Simulation summary

Formula & Space group & System & Method & Remark & Result \\
\hline
PtNbS2Se2 & P-3m1, #164 & - & r2SCAN+SOC & doubtful: it includes the strain energy of another functional's geometry & formation energy -0.77 eV/atom \\
TlBa2SbO6 & I4/m, #87 & - & hybrid DFT (HSE06) & - & calculated smallest direct gap 1.642 eV \\
MgPd5 & Cmmm & +1.2% biaxial strain in the (001) plane & DFT-PBEsol & - & volume 14.8 Å³/atom \\
Ga2Ir2Sc & I4/mmm, #139 & on the lattice of LaIr2Ga2 & DFT-PBEsol & - & lowest optical phonon at the zone centre (negative if imaginary) -72.83 cm⁻¹ \\
InAl3P4 & Cm, #8 & - & hybrid DFT (HSE06) & - & calculated band gap 2.44 eV \\
Cu2PdZr2 & I4/mmm, #139 & - & BEEF-vdW & - & density of states within about 0.2 eV of the Fermi level 0.970 states/eV per atom \\
ZrPbO3 & R-3, #148 & on the lattice of CaZrO3 & DD-RSH-CAM & - & calculated band gap 4.32 eV \\
InScN2 & R3m, #160 & - & DFT (r2SCAN) & - & hole mass (harmonic mean over directions) 0.495 m_e \\